HSE06+D3(BJ) gives an S vacancy near the interface of amorphous SiO<sub>2</sub> on monolayer MoS<sub>2</sub> (z = 1.5 Å into the MoS<sub>2</sub> monolayer, with z = 0 at interface 1) (remark: one site in one model; includes a wider rearrangement of the stack; a broken-symmetry spin state; this method missed its lab check) a CTL (0/-1) referenced to the VBM of single-layer MoS<sub>2</sub> of 1.45 eV. HSE06+D3(BJ) gives an O dangling bond (backed by one Al) near the interface of amorphous Al2O3 on monolayer MoS2 (0.3 Å into the amorphous Al2O3 from interface 2) (remark: one site in one model; a nearby site is lower; a lower state of another sort isn't counted; includes a wider rearrangement of the stack; this method missed its lab check) a CTL (+1/-1) referenced to the VBM of single-layer MoS<sub>2</sub> of 1.56 eV. TASK predicts that the hydrogen interstitial (H_i) in the vicinity of the monolayer MoS<sub>2</sub>/a-HfO<sub>2</sub> interface (z = 4.3 Å into a-HfO<sub>2</sub> (z = 0 at interface 1), bonding neighbors: q = +1, 1 Hf + 1 O, and q = -1, 2 Hf) (remark: one site in one model; one charge is only metastable; the same calculation in HSE06 missed its lab check) has a CTL (+1/0) referenced to the VBM of single-layer MoS<sub>2</sub> of 4.68 eV. TASK predicts that interstitial H near the interface of h-BN on monolayer MoS2 (3.6 Å into the h-BN from interface 2, bonded to 1 N at charge +1, bonded to 2 B at charge -1) (remark: one site in one model; one charge is only metastable; includes a wider rearrangement of the stack; not converged with the cell's size; the same calculation in HSE06 missed its lab check) has a CTL (+1/0) referenced to the VBM of single-layer MoS<sub>2</sub> of 3.25 eV and a CTL (+1/-1) referenced to the VBM of single-layer MoS<sub>2</sub> of 2.38 eV.